Simulation summary

We ran RPBE-D3//r2SCAN+rVV10 on AlEt3 adsorbed on dried amorphous SiO2, with strained, exposed Si and 1.4 free OH per nm² (adsorbed as the whole molecule, 0.69 per square nanometre) (remark: the same calculation in r2SCAN+rVV10 missed its lab check; one small patch, and a learned potential made the glass; counts from the monomer, though the vapour can be largely dimers; the surface is metastable, as it has a lower form; at best metastable, as a reacted form is lower in r2SCAN+rVV10) and found that its adsorption energy, negative when adsorption is favourable is -1.02 eV.

When an O atom (bonded to 1 In and 2 Zn; 2.83 Å from the defect) at interstitial H (charge -1; as H on metal; nearest metals Zn at 1.6 Å, Zn at 1.7 Å, In at 2.3 Å, Ga at 3.3 Å and Zn at 3.5 Å) in a-InGaZnO4 at a low density of 5.53 g/cm³ is calculated with HSE06 on r2SCAN geometries (remark: such values missed their lab check; a learned potential made the glass; usually not the lowest form at this charge), the C_Q (e²qQ/h) of ¹⁷O is 4.48 MHz.

When conversion of one MoCl4(g) with 2 HCOOH(g) to Mo(s), releasing 2 CO2(g) and 4 HCl(g) is calculated with CCSD(T) with measured sublimation enthalpies, the reaction enthalpy at 298 K is -0.90 eV.

When Te on O's site in monoclinic HfO2 (P21/c) (on the O site with 3 Hf neighbours at a mean 2.08 Å, net spin 0 μB at charge +2 and 1 μB at charge +1) is calculated with HSE06 (remark: it has rearranged away from the named sites; one charge is never the lowest (negative U); the host also self-traps holes; such energies were too low in their lab check), the vertical PL energy, valence band hole captured by the defect at q = +1 is 1.50 eV and the vertical hole photoionization energy of the defect in charge state +2 is 4.88 eV.